With r2SCAN, we obtain for monoclinic La2Ru2Ge (#15) an elastic constant (C46) of 8.9 GPa.
Calculations on tetragonal Mg2Ta2FeCoIr2 (#115) with r2SCAN yield an elastic constant (C11) of 319 GPa, an elastic constant (C12) of 80.9 GPa, an elastic constant (C13) of 127 GPa, an elastic constant (C33) of 238 GPa, an elastic constant (C44) of 113 GPa and an elastic constant (C66) of 59.0 GPa.
Calculations on orthorhombic ScHf5Zn6 (#71) with r2SCAN yield an elastic constant (C44) of 86.5 GPa, an elastic constant (C55) of 23.0 GPa and an elastic constant (C66) of 86.7 GPa.
Calculations on monoclinic V2O5 (vanadium(V) oxide) (#9) with r2SCAN yield an elastic constant (C44) of 12.9 GPa, an elastic constant (C55) of 39.4 GPa, an elastic constant (C66) of 44.9 GPa, an elastic constant (C15) of -41.4 GPa, an elastic constant (C25) of -0.8 GPa and an elastic constant (C35) of -28.5 GPa.
Calculations on trigonal Nb2Ru (#164) with r2SCAN yield an elastic constant (C11) of 346 GPa, an elastic constant (C12) of 156 GPa, an elastic constant (C13) of 181 GPa, an elastic constant (C33) of 327 GPa, an elastic constant (C44) of 120 GPa and an elastic constant (C14) of 35.0 GPa.
Calculations on tetragonal Pb4Ga4GeS12 (#114) with r2SCAN yield an elastic constant (C11) of 50.7 GPa, an elastic constant (C12) of 28.9 GPa, an elastic constant (C13) of 15.6 GPa, an elastic constant (C33) of 42.2 GPa, an elastic constant (C44) of 16.5 GPa and an elastic constant (C66) of 25.1 GPa.
Calculations on rhombohedral Sr6Rh5O15 (#155) with r2SCAN yield an elastic constant (C11) of 149 GPa, an elastic constant (C12) of 59.5 GPa, an elastic constant (C13) of 64.2 GPa, an elastic constant (C33) of 230 GPa, an elastic constant (C44) of 38.5 GPa and an elastic constant (C14) of -2.2 GPa.
With r2SCAN, we obtain for monoclinic ZrNbNiP (#11) an elastic constant (C44) of 129 GPa, an elastic constant (C55) of 92.8 GPa, an elastic constant (C66) of 112 GPa, an elastic constant (C15) of -5.0 GPa, an elastic constant (C25) of 6.5 GPa and an elastic constant (C35) of 11.4 GPa.
Calculations on C9H10NO9Tb (P-1) with r2SCAN+rVV10 yield an elastic constant (C45) of -5.6 GPa, an elastic constant (C46) of 0.2 GPa and an elastic constant (C56) of -2.1 GPa.
Calculations on Ca3LaZn8 (R3m) with r2SCAN yield an elastic constant (C11) of 103 GPa, an elastic constant (C12) of 33.9 GPa, an elastic constant (C13) of 30.1 GPa, an elastic constant (C33) of 104 GPa, an elastic constant (C44) of 32.6 GPa and an elastic constant (C14) of -4.3 GPa.
Calculations on monoclinic SrTiO3 (STO) (#11) with r2SCAN yield an elastic constant (C46) of 0.6 GPa.
Calculations on monoclinic La2Pd3Si2 (#12) with r2SCAN yield an elastic constant (C11) of 145 GPa, an elastic constant (C12) of 83.9 GPa, an elastic constant (C13) of 45.3 GPa, an elastic constant (C22) of 148 GPa, an elastic constant (C23) of 66.4 GPa and an elastic constant (C33) of 190 GPa.
With r2SCAN+rVV10, we obtain for monoclinic C7H13NO2S2 (#4) an elastic constant (C46) of -3.3 GPa.
With r2SCAN, we obtain for orthorhombic Zr6PdZn5 (#71) an elastic constant (C11) of 184 GPa, an elastic constant (C12) of 97.9 GPa, an elastic constant (C13) of 67.9 GPa, an elastic constant (C22) of 137 GPa, an elastic constant (C23) of 110 GPa and an elastic constant (C33) of 181 GPa.
With r2SCAN, we obtain for monoclinic SrY2Si3O10 (#11) an elastic constant (C46) of 24.9 GPa.
Calculations on monoclinic BaLaPd2 (#11) with r2SCAN yield an elastic constant (C46) of 2.6 GPa.
With r2SCAN, we obtain for rhombohedral Mg2Ni3Ga (#166) an elastic constant (C11) of 222 GPa, an elastic constant (C12) of 69.8 GPa, an elastic constant (C13) of 75.9 GPa, an elastic constant (C33) of 248 GPa, an elastic constant (C44) of 63.6 GPa and an elastic constant (C14) of 14.5 GPa.
With r2SCAN, we obtain for tetragonal BaIr2Ga2B (#123) an elastic constant (C11) of 284 GPa, an elastic constant (C12) of 71.8 GPa, an elastic constant (C13) of 58.8 GPa, an elastic constant (C33) of 77.7 GPa, an elastic constant (C44) of 64.1 GPa and an elastic constant (C66) of 7.9 GPa.
With r2SCAN, we obtain for orthorhombic CaSnN2 (#33) an elastic constant (C44) of 61.3 GPa, an elastic constant (C55) of 39.5 GPa and an elastic constant (C66) of 54.9 GPa.
With r2SCAN, we obtain for orthorhombic Nb2WSi6 (#21) an elastic constant (C44) of 159 GPa, an elastic constant (C55) of 155 GPa and an elastic constant (C66) of 162 GPa.
Calculations on Sc8C3O (R-3m) with r2SCAN yield an elastic constant (C11) of 225 GPa, an elastic constant (C12) of 57.5 GPa, an elastic constant (C13) of 28.1 GPa, an elastic constant (C33) of 177 GPa, an elastic constant (C44) of 35.9 GPa and an elastic constant (C14) of 12.2 GPa.
With r2SCAN+rVV10, we obtain for C10H11MnO3 (P21/m) an elastic constant (C11) of 20.1 GPa, an elastic constant (C12) of 10.5 GPa, an elastic constant (C13) of 9.0 GPa, an elastic constant (C22) of 21.6 GPa, an elastic constant (C23) of 3.7 GPa and an elastic constant (C33) of 22.6 GPa.
With r2SCAN, we obtain for monoclinic V4WRh (#12) an elastic constant (C11) of 386 GPa, an elastic constant (C12) of 169 GPa, an elastic constant (C13) of 157 GPa, an elastic constant (C22) of 377 GPa, an elastic constant (C23) of 168 GPa and an elastic constant (C33) of 396 GPa.
Calculations on triclinic Mg7(HAsO4)4(AsO4)2 (#2) with r2SCAN yield an elastic constant (C11) of 199 GPa, an elastic constant (C12) of 60.0 GPa, an elastic constant (C13) of 52.7 GPa, an elastic constant (C22) of 178 GPa, an elastic constant (C23) of 58.8 GPa and an elastic constant (C33) of 144 GPa.
With r2SCAN+U, we obtain for triclinic Ni3OF5 (#1) an elastic constant (C45) of 0.2 GPa, an elastic constant (C46) of 0.1 GPa and an elastic constant (C56) of 25.1 GPa.
With r2SCAN, we obtain for rhombohedral SrMgAgAu (#160) an elastic constant (C11) of 88.8 GPa, an elastic constant (C12) of 40.8 GPa, an elastic constant (C13) of 25.2 GPa, an elastic constant (C33) of 53.8 GPa, an elastic constant (C44) of 17.7 GPa and an elastic constant (C14) of 1.4 GPa.
With r2SCAN, we obtain for orthorhombic YSc2Pt (#63) an elastic constant (C44) of 21.6 GPa, an elastic constant (C55) of 32.8 GPa and an elastic constant (C66) of 27.9 GPa.
With r2SCAN, we obtain for La3Zn3Al (C2/m) an elastic constant (C46) of 2.4 GPa.
Calculations on orthorhombic CaTi2N3 (#71) with r2SCAN yield an elastic constant (C44) of 137 GPa, an elastic constant (C55) of 44.5 GPa and an elastic constant (C66) of 140 GPa.
Calculations on Ag2ZnIn (P4/mmm) with r2SCAN yield an elastic constant (C11) of 94.9 GPa, an elastic constant (C12) of 87.2 GPa, an elastic constant (C13) of 67.9 GPa, an elastic constant (C33) of 99.3 GPa, an elastic constant (C44) of 29.0 GPa and an elastic constant (C66) of 41.6 GPa.
Calculations on La2NiIr4As3 (P-4m2) with r2SCAN yield an elastic constant (C11) of 251 GPa, an elastic constant (C12) of 125 GPa, an elastic constant (C13) of 130 GPa, an elastic constant (C33) of 278 GPa, an elastic constant (C44) of 78.3 GPa and an elastic constant (C66) of 70.9 GPa.
Calculations on monoclinic Zr2PtSi2 (#12) with r2SCAN yield an elastic constant (C44) of 92.7 GPa, an elastic constant (C55) of 97.5 GPa, an elastic constant (C66) of 97.0 GPa, an elastic constant (C15) of -0.7 GPa, an elastic constant (C25) of 10.2 GPa and an elastic constant (C35) of 9.4 GPa.